First-principles data

Within HSE06, AgBa2O3 (Immm, No. 71) (remark: without LO-TO splitting) is found to have an ω_max(Γ) of 484 cm^-1.